Computed values

beta-Si3N4 (P63/m), C on N's site next to C on N's site, charge -1, spin 1/2, on the N site with 3 Si at a mean 1.73 Å and the N site with 3 Si at a mean 1.73 Å, about C3h symmetry, nucleus: N with 3 Si at 1.70 to 1.74 Å, 2.89 Å from the atom with the most spin, mean of 3 alike by PBEsol on HSE06 geometries (remark: this charge is never the stable one) → ¹⁴N isotropic hyperfine coupling constant -1.72 MHz, ¹⁴N dipolar HFCC A_dip (A∥ = A_iso + 2A_dip) 0.37 MHz, ¹⁴N NQCC -2.04 MHz, Voronoi spin population of the atom 0.004 electrons